Calculated properties

| Formula | Space group | Method | Result |
|---|---|---|---|
| NpOAt | P4/nmm | r2SCAN+rVV10 | magnitude of m<sub>s</sub>(Np) with SOC 3.20 μ_B |
| double perovskite Sr<sub>2</sub>MgReO<sub>6</sub> | - | r2SCAN | magnitude of m<sub>s</sub>(Re) with SOC 0.44 μ_B; total spin magnetization with SOC 0.96 μB per formula unit |
| OsOBrCl | Imm2, no. 44 | r2SCAN+rVV10 | magnitude of m<sub>s</sub>(Os) with SOC 0.37 μ_B |
| UHTeBr | R3m, no. 160 | r2SCAN+rVV10 | magnitude of m<sub>s</sub>(U) with SOC 1.65 μ_B; magnitude of m<sub>s</sub>(Te) with SOC 0.16 μ_B; total spin magnetization with SOC 1.91 μB per formula unit |
| CrIrTe4 | C2/m | r2SCAN+rVV10 | magnitude of m<sub>s</sub>(Cr) with SOC 3.05 μ_B |
| YbSiTe<sub>3</sub> | R-3, no. 148 | r2SCAN+rVV10 | magnitude of m<sub>s</sub>(Yb) with SOC 0.46 μ_B |
| OsBr2Cl6 | P21/c | r2SCAN+rVV10 | magnitude of m<sub>s</sub>(Os) with SOC 1.02 μ_B |
| U<sub>2</sub>O<sub>3</sub>Br<sub>4</sub> | C2/m, no. 12 | r2SCAN+rVV10 | magnitude of m<sub>s</sub>(U) with SOC 0.84 μ_B |
| Ca2CoReO6 | P21/c | r2SCAN | magnitude of m<sub>s</sub>(Co) with SOC 2.52 μ_B; magnitude of m<sub>s</sub>(Re) with SOC 0.37 μ_B |
| CoIn<sub>2</sub>SnO<sub>6</sub> | R3, no. 146 | r2SCAN | magnitude of m<sub>s</sub>(Co) with SOC 2.56 μ_B |
| L21 Co<sub>2</sub>NbSn | - | r2SCAN | magnitude of m<sub>s</sub>(Co) with SOC 1.44 μ_B; magnitude of m<sub>s</sub>(Nb) with SOC 0.20 μ_B; total spin magnetization with SOC 2.99 μB per formula unit |
| ScHfCoIr | F-43m, no. 216 | r2SCAN | magnitude of m<sub>s</sub>(Co) with SOC 1.51 μ_B; magnitude of m<sub>s</sub>(Ir) with SOC 0.17 μ_B; total spin magnetization with SOC 1.04 μB per formula unit |
| CaCo<sub>4</sub>(TeO<sub>3</sub>)<sub>4</sub>Cl<sub>2</sub> | C2/c, no. 15 | r2SCAN+U+rVV10 | magnitude of m<sub>s</sub>(Co) with SOC 2.57 μ_B |
| Hf<sub>4</sub>FeIr<sub>3</sub> | I4/mmm, no. 139 | r2SCAN | magnitude of m<sub>s</sub>(Fe) with SOC 2.07 μ_B; total spin magnetization with SOC 1.94 μB per formula unit |
| TaVTe<sub>4</sub> | P2/m, no. 10 | r2SCAN+rVV10 | magnitude of m<sub>s</sub>(V) with SOC 1.85 μ_B |
| LiVI4 | P-1 | r2SCAN+U+rVV10 | magnitude of m<sub>s</sub>(V) with SOC 2.06 μ_B; total spin magnetization with SOC 2.01 μB per formula unit |
| LiAg2UCl8 | P2/m | r2SCAN+rVV10 | magnitude of m<sub>s</sub>(U) with SOC 1.04 μ_B |
| AlCrTaO<sub>6</sub> | P4<sub>2</sub>nm, no. 102 | r2SCAN | magnitude of m<sub>s</sub>(Cr) with SOC 1.73 μ_B; total spin magnetization with SOC 2.00 μB per formula unit |
| HgNp2Br8 | C2/m | r2SCAN+rVV10 | magnitude of m<sub>s</sub>(Np) with SOC 2.84 μ_B |
| NiIr<sub>3</sub>O<sub>6</sub> | P2/m, no. 10 | r2SCAN | magnitude of m<sub>s</sub>(Ni) with SOC 1.57 μ_B; total spin magnetization with SOC 1.66 μB per formula unit |
| In2NpBr4F2 | C2/m | r2SCAN+rVV10 | magnitude of m<sub>s</sub>(Np) with SOC 2.41 μ_B; total spin magnetization with SOC 2.88 μB per formula unit |
| MnSnS<sub>4</sub> | P2/m, no. 10 | r2SCAN+rVV10 | magnitude of m<sub>s</sub>(Mn) with SOC 3.09 μ_B |
| RbPuH2Br8 | P-1 | r2SCAN+rVV10 | magnitude of m<sub>s</sub>(Pu) with SOC 3.23 μ_B |
| perovskite CaIrO<sub>3</sub> | - | r2SCAN | magnitude of m<sub>s</sub>(Ir) with SOC 0.00 μ_B; total spin magnetization with SOC 0.00 μB per formula unit |